Calculated properties

ωB97M-V/SMD//B3LYP-D4 predicts that transition state 2 for aqueous-phase rupture of the Al–As bond by H₂O in an Al(OH)2(H2O)-AsH2 cluster representing AlAs (3 further explicit waters, in pure water, hydrolysis; at this point: H transfer) has a q_IAO(central Al) of 1.51 e and a q_IAO(leaving As) of -0.47 e.